Within r2SCAN, ScNiSi in Pnma is found to have a relative excess of the density of states just below the Fermi level over that just above of 16 % and a density of states on the low-DOS side of the Fermi energy of 0.37 per eV per atom. Within r2SCAN, tetragonal barium ruthenium antimonide (BaRu2Sb2) in I4/mmm is found to have a relative excess of the density of states just below the Fermi level over that just above of -3 % and a density of states on the low-DOS side of the Fermi energy of 0.33 per eV per atom. full-Heusler ScNi2Sn was studied in r2SCAN, where its relative excess of the density of states just below the Fermi level over that just above equals -3 % and its density of states on the low-DOS side of the Fermi energy equals 0.57 per eV per atom. Within r2SCAN, monoclinic vanadium nickel germanide (V2Ni7Ge) in C2/m is found to have a relative excess of the density of states just below the Fermi level over that just above of -7 % and a density of states on the low-DOS side of the Fermi energy of 0.58 per eV per atom. tetragonal CaOsBH in P4/nmm was studied in r2SCAN, where its relative excess of the density of states just below the Fermi level over that just above equals -6 % and its density of states on the low-DOS side of the Fermi energy equals 0.29 per eV per atom.